Computed values

the first intermediate in the aqueous cleavage of the Si-N bond of Si(NH2)2F-NHSiH3 (a cluster model of silicon nitride) by HF2⁻, 2 further explicit waters, etchant at 1 mol/L, associative path; at this point: adduct
functional: ωB97M-V/SMD//B3LYP-D4
WBI(Si–N_leaving): 0.72
IAO charge on the central Si atom: 1.83 e
IAO charge on the leaving N: -1.19 e